{"formula": "YSc2N3", "sg": "P-3m1", "case": "under uniaxial strain of +0.8% in the [1-100] direction", "xc": "DFT-PBEsol", "energy relative to the unstrained cell [meV/atom]": 0.849, "uniaxial stress, positive in tension [GPa]": 2.756}
{"formula": "In7AlAs8", "sg": "P-42m", "xc": "DFT-HSE06", "computed smallest direct gap [eV]": 0.662}
{"formula": "Li2ZnSnS4", "sg": "I-4", "xc": "SCAN", "mean electron effective mass [electron masses]": 0.40}
{"formula": "HfNb2WN4", "sg": "Pmm2", "case": "+1.5% equibiaxial strain in (001)", "xc": "DFT-PBE", "density of states within about 0.2 eV of the Fermi level [states/eV per atom]": 0.196}
{"formula": "TaSbO5", "sg": "Pm", "case": "+1.6% equibiaxial strain in (100)", "xc": "DFT (LDA)", "lattice constant a [Å]": 3.827, "lattice constant b [Å]": 3.874, "lattice constant c [Å]": 6.801, "density [g/cm³]": 6.604, "mean distance to the nearest neighbour [Å]": 1.929, "shortest distance from Sb to its first shell of neighbours [Å]": 1.936}
{"formula": "Zr2CN", "sg": "P4/mmm", "xc": "DFT-PBEsol", "density of states within about 0.2 eV of the Fermi level [states/eV per atom]": 0.250, "mean Fermi velocity [10⁵ m/s]": 8.052}
{"formula": "In2GaAsSb2", "sg": "Imm2", "case": "+2.4% equibiaxial strain in (010)", "xc": "DFT-PBEsol", "volume [Å³ per atom]": 31}
{"formula": "cubic Ag2O", "sg": "Pn-3m", "case": "+0.8% equibiaxial strain in (110)", "xc": "DFT-PBEsol", "computed band gap [eV]": 0.0, "lab value": "unstrained Ag2O (Pn-3m): band gap = 1.2 eV"}
{"formula": "WN2", "sg": "P-6m2", "case": "under uniaxial strain of +2% in the [1-100] direction", "xc": "optB88-vdW", "energy relative to the unstrained cell [meV/atom]": 5.899, "uniaxial stress, positive in tension [GPa]": 9.688}
{"formula": "Sn2SiC", "sg": "P-6m2", "xc": "rev-vdW-DF2", "formation energy [eV per atom]": 1.4}
{"formula": "TiAl2", "sg": "Cmmm", "case": "-1.2% equibiaxial strain in (001)", "xc": "EAM (force field)", "remark": "without LO-TO splitting", "highest zone-center phonon frequency [cm⁻¹]": 402}
{"formula": "Al4P3N", "sg": "P-43m", "xc": "DFT-r2SCAN", "formation energy [eV per atom]": -0.8}